Simulation summary

GLLB-SC predicts that Mg4SnGeSi2N8 [P1] has an effective mass of electrons of 0.34 m₀.
LDA gives AlScGaInO6 [Cm] an effective mass of electrons of 0.35 m₀.